When a neutral Pd-on-Fe antisite (next to 3 Fe, 8 Ni and 1 Pd) in Fe4PdNi7 (P-1) (24-atom cell, from the pure elements) is calculated with HSE06 hybrid DFT (remark: doubtful: it includes the strain energy of another functional's geometry), the formation energy is -0.2 eV.
When a neutral Nb vacancy in Hf2ZrNbN4 (Pmm2) (32-atom cell, from the pure elements) is calculated with r2SCAN meta-GGA, the formation energy is 0.5 eV.